Calculated properties

r2SCAN meta-GGA gives GeSi4 in I41/amd an E_f of 0.0 eV/atom.
GGA-PBEsol gives blossite (copper pyrovanadate) (remark: not the ground state) an E_f of -1.7 eV/atom.
optB86b-vdW predicts that alpha-cristobalite germania (remark: doubtful: it includes the strain energy of another functional's geometry) has an E_f of -1.6 eV/atom. In experiments on GeO2 (phase not stated), the formation enthalpy is -138.7 kcal/mol (crystalline).
MACE-MPA-0+D3(BJ) (machine-learned potential) predicts that triclinic H6Cd2SeSBr6 in P1 has an E_f of -0.6 eV/atom.